First-principles data

- 3C-SiC (space group F-43m) doped with 1.5×10²¹ cm⁻³ In occupying 3.12% of the C sites, periodic array of neutral dopants, at the undoped r2SCAN lattice, no spin-orbit coupling: r2SCAN (remark: not checked against measurements) calculated mean energy of the majority-spin In p level in the gap (above the valence band edge) 1.50 eV, calculated bottom of the majority-spin In p level in the gap (above the valence band edge) 1.13 eV, calculated top of the majority-spin In p level in the gap (above the valence band edge) 1.79 eV, in-gap In p-level filling (majority spin) 100 %, share on In of the majority-spin In p level in the gap 31 %